First-principles data

Task: estimate the harmonic transition-state theory on RPBE//rev-vdW-DF2 result for the dissociation step *CCCCC → *CCCC + *C on the (10-15) facet of Ru.
Answer: log10 of the forward rate constant in s⁻¹ (200 °C) 1.7, log10 of the forward rate constant in s⁻¹ (300 °C) 3.7, log10 of the forward rate constant in s⁻¹ (400 °C) 5.1 and log10 of the backward rate constant in s⁻¹ (300 °C, per site at unit coverages) -1.9

Task: estimate the harmonic transition-state theory on rev-vdW-DF2 result for the reaction CH2CO* → CH2* + CO* on Mo(110) (remark: this method missed its lab check on barriers).
Answer: log10 of the forward rate constant in s⁻¹ (200 °C) 6.2, log10 of the forward rate constant in s⁻¹ (300 °C) 7.4, log10 of the forward rate constant in s⁻¹ (400 °C) 8.3, log10 of the backward rate constant in s⁻¹ (300 °C, per site at unit coverages) 4.5 and log10 of the reaction probability per collision from the gas (300 °C) 0.0

Q: What does harmonic transition-state theory on RPBE//rev-vdW-DF2 give for the reaction CHCCCH2CHC* → CHCCCHCHC* + H* on Rh(211)?
A: The log10 of the forward rate constant in s⁻¹ (200 °C) is 2.6, the log10 of the forward rate constant in s⁻¹ (300 °C) is 4.5, the log10 of the forward rate constant in s⁻¹ (400 °C) is 5.8 and the log10 of the backward rate constant in s⁻¹ (300 °C, per site at unit coverages) is 3.1.